When Ir2SnGe (Pmmn) is calculated with a learned potential, harmonic, on a structure that the potential relaxed and DFT didn't, the wavenumber of the lowest-lying q = 0 optical phonon computed with an ML potential (negative for an unstable mode) is 18 cm^-1, the highest Γ-point phonon frequency without LO-TO splitting (machine-learning potential) is 258 cm^-1, the lowest vibrational wavenumber among modes that double the unit cell (machine-learned force field, negative when imaginary) is -45 cm^-1, the imaginary soft-mode frequency from an ML potential (most negative value, 0 if none) is -45 cm^-1 and the MLIP maximum phonon frequency is 277 cm^-1. We ran r2SCAN+rVV10 on KBP2O7 (P-1) and found that its crystal density is 2.43 g/cc, its ΔE vs. competing phases is 25 meV atom⁻¹ and its cohesive energy per atom is 5.59 eV/atom. We ran r2SCAN on rhombohedral TiMoC2 (titanium molybdenum carbide) (#160) and found that its total magnetic moment per atom is 0.0 μB per atom. We ran PBE on ThZrSn (I4/mmm) and found that its E_form is -0.5 eV/atom. We ran r2SCAN+rVV10 with independent particles and HSE06's gap, at 589 nm on monoclinic gallium antimonate (GaSbO4) (#14) and found that its birefringence Δn at 589 nm for a photon energy below the direct gap is 0.088 and its refractive index n at 589 nm (below the direct band gap) is 1.97. In experiments on PbGeO3 (phase not stated), the density is 6.54 g/cm³ (single crystal). When cubic perovskite lead metagermanate is calculated with HSE06, the calculated smallest direct gap is 3.10 eV, the crystal density is 9.67 g/cc and the ΔE vs. competing phases is 224 meV atom⁻¹. When orthorhombic ScTeCl (#59) is calculated with r2SCAN+rVV10, the crystal density is 4.03 g/cc, the ΔE vs. competing phases is 42 meV atom⁻¹ and the cohesive energy per atom is 4.55 eV/atom. When orthorhombic Rb6SeI (#38) (wavelength: 633, thickness: 10) is calculated with r2SCAN, the minimum plasma energy over polarizations is 0.61 eV, the width of the transparency window above the lowest plasmon is 1.18 eV, the reflectance at 633 nm is 8 %, the localized surface plasmon resonance quality factor −ε1/ε2 at 633 nm is 0.00, the lightness in CIE L*a*b* colour space is 28 and the a* is 10. We ran r2SCAN+U on tetragonal cuprous chromite (CuCrO2) (#141) and found that its electron effective mass for density of states calculations is 2.15 m_0, its smallest splitting between the lowest and next conduction bands near the conduction band minimum is 0.16 eV, its effective electron mass mn* in the direction of lowest mass is 1.11 m_0, its m*e along the heaviest axis is 2.17 m_0, its vertical energy gap from the conduction band edge to the next band up is 0.41 eV and its DOS effective mass md* for holes is 10.67 m_0. When ζ-Ta4C3 is calculated with PBEsol, the resistivity of a square wire of width 8 nm at 300 K is 38.1 uOhm cm. We ran PBEsol, at 300 K with vibrations on tetragonal Dy2BiN (dysprosium bismuth nitride) (#129) and found that its PBEsol volume at 300 K including vibrational effects is 22.81 Å^3/atom. We ran HSE06 on tetragonal lead tetraiodide (PbI4) (#121) and found that its calculated smallest direct gap is 0.98 eV.